DFT results

r2SCAN meta-GGA run on scandium trialuminide (space group No. 221), Ta on Al's site at the superlattice intrinsic stacking fault on (111), displacement vector 1/3[1̄1̄2] finished: nearest-neighbor distance of Ta on the site nearest the fault plane = 2.785 Å, Bader charge of Ta far from the fault = -0.73 e, shortest interatomic distance to Ta at a site far from the fault = 2.821 Å, V_rel (far from the fault) = 6.6 Å3
DFT (PBEsol) run on elemental rhodium (space group No. 225), Ta on Rh's site at the 1/2⟨110⟩ 60° dislocation, b = 1/2⟨110⟩, ξ ∥ ⟨110⟩, (111) glide plane, defect repeated periodically every 8.0 Å along the line finished: distance between Ta and its closest neighboring atom in the bulk = 2.65 Å, Löwdin partial charge of Ta in bulk material = 0.23 e
DFT (PBEsol) run on Ir (space group Fm-3m), Ta on Ir's site at the 1/2⟨110⟩ 60° dislocation, Burgers vector 1/2⟨110⟩, line along ⟨110⟩, glide plane (111), one defect per 8.1 Å of line finished: shortest interatomic distance to Ta at the core = 2.63 Å, Löwdin Q(Ta), core site = 0.16 e, distance from the dislocation core center to the most stable site = 4.2 Å, Voronoi excess volume of its most favourable core site before segregation = 8.2 %